Calculated properties

Q: What does RPBE//r2SCAN+rVV10 give for the reaction SiH3(NiPr2) → SiH3* + NiPr2* (dissociative adsorption) on bare Ru(0001) surface (1.01 nm² supercell) (remark: not checked against measurements; other bonds change too)?
A: The reaction energy (from the separated reactants to the product) is -0.53 eV.

Task: estimate the DFT-LDA result for hexagonal wurtzite GaN containing scandium on 16.7% of cation sites, arranged as whole columns along [0001] (variable-cell relaxation to zero stress, Ga$_{40}$Sc$_{8}$N$_{48}$ supercell, single-domain state) (remark: not checked against measurements).
Answer: elastic constant C11 320 GPa, elastic constant C12 147 GPa, elastic constant C13 117 GPa, elastic constant C33 323 GPa and elastic constant C44 84 GPa

Q: What does ωB97M-V//ωB97X-D3(BJ) give for the gas-phase dissociation SiH(NH2)⁻ → Si(NH2)⁻ + H (remark: not checked against measurements; a ground state's spin is unsure; more diffuse functions might bind the anion more; the ion is at best metastable)?
A: The dissociation energy at 0 K is 3.16 eV.

Task: estimate the r²SCAN result for an O atom (bonded to 3 In; 3.86 Å from the defect) at an O vacancy holding one H (charge -1; as H on metal; the missing O was bonded to 3 In; nearest metals In at 1.4 Å, In at 1.9 Å, In at 2.3 Å, In at 3.1 Å and In at 3.8 Å) in amorphous In$_{2}$O$_{3}$ (remark: not checked against measurements; a learned potential made the glass; metals trap two of the electrons, and in HSE06 such forms are almost never as stable as charge +1; without the cell's charged background, about 0.2 eV higher per unit of positive charge; with the core hole its sign may differ).
Answer: initial-state O 1s binding-energy shift (relative to its element's mean in the defect-free film) -0.13 eV and initial-state O 1s binding-energy shift (relative to the same atom without the defect) -0.04 eV

Task: estimate the r2SCAN+rVV10 result for a free-standing (010) film of 8 cation layers cut from monoclinic (P21/c) HfO2 (bare) (remark: not checked against measurements).
Answer: mean bond length in cation layer 1 (counted from the surface, mean of both faces) 2.078 Å, mean bond length in cation layer 2 (counted from the surface, mean of both faces) 2.128 Å, mean bond length in cation layer 3 (counted from the surface, mean of both faces) 2.121 Å and mean bond length in cation layer 4 (counted from the surface, mean of both faces) 2.123 Å

Q: What does DLPNO-CCSD(T)/CBS//B3LYP-D4 plus ωB97M-V/SMD solvation give for the aqueous cleavage of the Si-Si bond of SiH2-SiH2 in the ring SiH2(SiH2)3 (a cluster model of amorphous silicon) by F⁻ (associative attack at 1 molar etchant, with 3 more water molecules included explicitly) (remark: this method missed its lab check; no saddle was found, so a constrained structure stands in for it)?
A: The Gibbs energy of the third transition state relative to the separated reactants (Si-O forms, 25 °C) is 42.8 kJ/mol.

Q: What does LC-ωPBE-D3(BJ)/SMD//B3LYP-D4 give for the aqueous oxidation of the Ge-Ge bond of GeH2(GeH3)-GeH3 (a cluster model of germanium) by H2O2 with F⁻ (3 further explicit waters, etchant at 1 mol/L, its parts already together, one-step oxidation) (remark: this method missed its lab check)?
A: The Gibbs energy of the reactant complex relative to the separated reactants (25 °C) is 18.7 kJ/mol, the Gibbs energy of the transition state relative to the separated reactants (2 Ge-O bonds form, Ge-Ge breaks, O-O breaks and 2 H transfers, 25 °C) is 200.1 kJ/mol and the Gibbs energy of the product complex relative to the separated reactants (25 °C) is -317.2 kJ/mol.

Q: What does B2GP-PLYP-D3(BJ)//ωB97X-D3(BJ) give for gaseous MoCl3Br2⁻ (triplet, anion of: dibromotrichloromolybdenum) (remark: the singlet is spin-contaminated, so the true gap is probably about twice this)?
A: The electronic energy of the singlet relative to the triplet is 0.45 eV.

Q: What does ωB97M(2)//PBE0-D3(BJ) give for the gas-phase reaction Zr(NMe2)(OMe)3 → ZrH(OMe)3 + MeN=CH2 (remark: not checked against measurements; the saddle lies below the separated products)?
A: The activation enthalpy at 298 K (one step) is 171.5 kJ/mol.

Task: estimate the DD-PBE0 on HSE06 geometries result for a complex of a C interstitial defect and an As substitutional (C$_{i}$–As$_{Si}$) in diamond cubic Si [Fd$\bar{3}$m, No. 227] (charge 0, spin 1/2, about Cs symmetry, nucleus: Si with 3 Si at 2.31 to 2.37 Å and 1 As at 2.34 Å, 3.36 Å from the atom with the most spin, mean of 2 alike) (remark: sensitive to the k-mesh).
Answer: net spin on the atom (in its Voronoi cell) 0.038 electrons

Q: What does PBEsol on r2SCAN geometries give for Ru migration by the vacancy mechanism in Cu [Fm-3m] (on Cu's site, paired with a vacancy of Cu)?
A: The magnetic moment of Ru (at the transition state) is 0.0 μB.

Task: estimate the HSE06 on r2SCAN geometries result for a Zn atom (bonded to 4 O; 3.73 Å from the defect) at an O vacancy (charge 0; the missing O was bonded to 2 In and 1 Ga; nearest metals In at 2.4 Å, In at 2.5 Å, Ga at 3.1 Å, Ga at 3.4 Å and In at 3.5 Å) in underdense amorphous InGaZnO$_{4}$ of density 5.24 g/cm³ (remark: such values missed their lab check; a learned potential made the glass).
Answer: quadrupole coupling C_Q of ⁶⁷Zn 29.7 MHz

Task: estimate the transition-state theory on ωB97M-V//r2SCAN+rVV10 result for triethylaluminium adsorbed on methylated amorphous SiO$_{2}$ with 2.8 Si-CH$_{3}$/nm² and 1.4 OH/nm² (model of SiOCH) (surface cell area 1.45 nm²) (remark: not checked against measurements; one patch of a glass that a learned potential made; the slab may have a lower form).
Answer: Arrhenius activation energy of molecular desorption (250 °C) 1.02 eV, log10 of the rate constant of molecular desorption in s⁻¹ (150 °C) 7.0, log10 of the rate constant of molecular desorption in s⁻¹ (250 °C) 9.4, log10 of the rate constant of molecular desorption in s⁻¹ (350 °C) 10.9 and log10 of the rate constant of molecular desorption in s⁻¹ (450 °C) 12.0

Q: What does optB88-vdW//rev-vdW-DF2 give for cyclo[CH$_{2}$CH$_{2}$CHCHCH]* on Si-terminated TiSi(210) (b < c < a setting) (remark: the same calculation in rev-vdW-DF2 missed its lab check)?
A: The formation energy (against CH4(g) and H2(g)) is 4.60 eV.

Q: What does HSE06+rVV10 on r2SCAN+rVV10 geometries give for Rh adatom on a free-standing 1H-MoSe$_{2}$ monolayer with two neighbouring V_Se2 column vacancies, top and bottom Se missing in each (remark: the same calculation in r2SCAN+rVV10 missed its lab check)?
A: The binding energy (at its deepest site, against the free atom, positive if bound) is 4.99 eV, the energy relative to the free atom (at the transition state for passing through) is -4.66 eV, the energy relative to an adatom on the pristine sheet (at its deepest site) is -2.56 eV and the energy relative to an adatom on the pristine sheet (at the transition state for passing through) is -2.24 eV.

Task: estimate the PBEsol on r2SCAN+rVV10 geometries result for B1 MgO with 1 substitutional Be on the Mg sublattice per 16-formula-unit supercell ((001) film, -1% biaxial epitaxial strain, Cm phase, a$_{pc}$ ≤ b$_{pc}$) (remark: this method missed its lab check).
Answer: optical permittivity along a 3.16, optical permittivity along b 3.16 and optical permittivity along c 3.19

Task: estimate the DD-PBE0 on r2SCAN geometries result for an extra Ru atom in borosilicate glass with four B to 15 Si (charge +1, mean over cells) (remark: not checked against measurements; the glass is a bond-switching model).
Answer: barrier to migrate 10 Å from its lowest site 0.36 eV

Q: What does PBEsol ΔSCF on r2SCAN+rVV10 geometries give for a surface Al atom (bonded to 6 Ni and 4 Al, and to I of the adsorbate; 0.1 Å below the adsorbate-free surface's top heavy atom) beside reacted HI (split into I (on Al and Ni) and H (on Ni)) on clean (110) surface of NiAl (θ = 1.08 nm⁻²) (remark: its lab check passed, but had no case like this; its calibration, in a metal, may not carry over; other products may be lower)?
A: The core-level Al 2p3/2 binding energy (from the Fermi level, calibrated to one measured line) is 73.00 eV.

Task: estimate the r2SCAN+rVV10//rev-vdW-DF2 result for the surface step SiI* + H* → HI* + Si* over Si-terminated NiSi$_{2}$(111) (remark: not checked against measurements).
Answer: reaction energy (each species adsorbed separately) 1.20 eV

Q: What does r2SCAN+rVV10 give for P-doped wurtzite Al$_{0.75}$Sc$_{0.25}$N (4.17% anion substitution) (fully relaxed, single Al$_{36}$Sc$_{12}$P$_{2}$N$_{46}$ SQS) (remark: this method missed its lab check)?
A: The electromechanical coupling kt² is 12.4 %.

Q: What does B2GP-PLYP-D3(BJ)//ωB97X-D3(BJ) give for the gas-phase ion-pair formation e⁻ + GaMe2(dmp) → GaMe2⁻ + dmp⁺ (rearranged) + e⁻ (dmp: 3-dimethylaminopropyl) (remark: not checked against measurements)?
A: The thermochemical threshold energy at 0 K is 7.86 eV.

Q: What does HISS give for Li on the Ga site (Li$_{Ga}$) in wurtzite GaN (total magnetization (μB): 1 for q = -1, 0 for q = -2) (remark: this method missed its lab check)?
A: The transition level above valence band (-1/-2) is 1.59 eV and the transition level below conduction band (-1/-2) is 2.46 eV.

Task: estimate the scalar-relativistic Hartree-Fock result for an isolated neutral He–Sr atom pair (pair energy minus the sum of the isolated-atom energies, lowest state found) (remark: not checked against measurements).
Answer: interaction energy (0.7 Å apart) 79.73 eV, interaction energy (0.8 Å apart) 53.09 eV, interaction energy (0.9 Å apart) 36.85 eV, interaction energy (1 Å apart) 26.19 eV, interaction energy (1.1 Å apart) 18.75 eV and interaction energy (1.2 Å apart) 13.41 eV

Task: estimate the HISS result for an O vacancy with added N near the interface of SiO2 on Si3N4 (at a depth of 0.2 Å in amorphous Si$_{3}$N$_{4}$ from interface 1) (remark: one site in one model; not checked against measurements).
Answer: passivation reaction energy (negative if exothermic) exchanging atoms with N2 molecules (Fermi level at mid-gap of amorphous Si3N4) -1.20 eV and passivation reaction energy (negative if exothermic) from NH3, releasing 3/2 H2 (Fermi level at mid-gap of amorphous Si3N4) 0.03 eV

Q: What does rev-vdW-DF2 give for CH$_{3}$N* → CH$_{2}$N* + H* on Hf/N-terminated HfN(100) (remark: this method missed its lab check; the program warned about an electronic state)?
A: The activation barrier from the adsorbed reactant is 0.50 eV.

Task: estimate the optB88-vdW//rev-vdW-DF2 result for the reaction Ti(CH3CH(CH3)O)3(NH)* + H* → Ti(CH3CH(CH3)O)2(NH)* + CH3CH(CH3)OH* on N/Ti-terminated TiN(100) (remark: the same calculation in rev-vdW-DF2 missed its lab check; the saddle is only one stage's, and another may be higher; DFT didn't follow the whole path).
Answer: activation barrier from the separately adsorbed reactants 1.42 eV

Q: What does r²SCAN give for an O atom (bonded to 3 Ga; 2.87 Å from the defect) at an O vacancy holding two H (charge +2; as one H on metal and a hydroxyl; the missing O was bonded to 2 In and 1 Ga; nearest metals Ga at 1.9 Å, In at 2.3 Å, In at 2.3 Å, Ga at 3.6 Å and In at 3.7 Å) in amorphous InGaO_x (In/Ga = 1/1) (remark: such values missed their lab check; a learned potential made the glass)?
A: The quadrupole coupling C_Q of ¹⁷O is 5.84 MHz and the field-gradient asymmetry η is 0.68.

Task: estimate the CCSD(T)//ωB97X-D3(BJ) result for the gas-phase ion-pair formation e⁻ + Sb(NMe2) → Sb⁻ + NMe2⁺ + e⁻ (remark: not checked against measurements; a ground state's spin is unsure; the ion is taken intact, though it has a lower isomer).
Answer: thermochemical threshold energy at 0 K 9.76 eV

Q: What does transition-state theory on optB88-vdW//r2SCAN+rVV10 (no better than guessing on published processes) give for the initial uptake of tricarbonyl(2,3-dimethylbutadiene)ruthenium after the inhibitor pyridine (100 Pa; a layer with a one-molecule gap in each cell wherever it stays) on bare TiN(100) compared with a-Si$_{3}$N$_{4}$ terminated by 4.3 NH$_{2}$ and 4.3 NH groups per nm² (gas-phase precursor at a pressure of 10 Pa) (remark: r2SCAN+rVV10 missed its lab check on sticking probabilities; first steps on ideal surfaces, not a film's selectivity; one patch of a glass that a learned potential made; the limits are for a further step that takes 1 s or no time; the slab has a lower form; this approach missed its lab check on selectivity; uptake on TiN(100) may be too low)?
A: The lower limit of log10 of the uptake rate on TiN(100) over that on Si3N4 (150 °C) is -6.2, the lower limit of log10 of the uptake rate on TiN(100) over that on Si3N4 (250 °C) is -8.1, the lower limit of log10 of the uptake rate on TiN(100) over that on Si3N4 (350 °C) is -9.4, the upper limit of log10 of the uptake rate on TiN(100) over that on Si3N4 (150 °C) is -2.8, the upper limit of log10 of the uptake rate on TiN(100) over that on Si3N4 (250 °C) is -2.7 and the upper limit of log10 of the uptake rate on TiN(100) over that on Si3N4 (350 °C) is -2.7.

Q: What does ωB97M-V/SMD//B3LYP-D4 with 12 explicit outer waters and a learned potential's vibrations give for the aqueous conversion of [TaOCl(OH)3(H2O)]⁻ (octahedral, singlet) to [TaCl(OH)5]⁻ (octahedral, singlet) (H₂O(l) used to balance the equation) (remark: not checked against measurements; unsure by about 10 kJ/mol)?
A: The standard Gibbs energy change at 25 °C is 8.0 kJ/mol.

Task: estimate the rev-vdW-DF2 result for Al(C$_{2}$H$_{5}$)Cl* → Al(C$_{2}$H$_{5}$)* + Cl* on Al/Sc-terminated Al$_{3}$Sc(111) (remark: this method puts whole depositions too far uphill).
Answer: reaction energy (each species adsorbed separately) 0.04 eV

Task: estimate the ωB97M-V//ωB97X-D3(BJ) result for the gas-phase dissociation CoCp(CO)(N2)⁺ → CoCp(CO) + N2⁺ (remark: not checked against measurements; the double hybrid and the other functionals disagree).
Answer: dissociation energy at 0 K 9.53 eV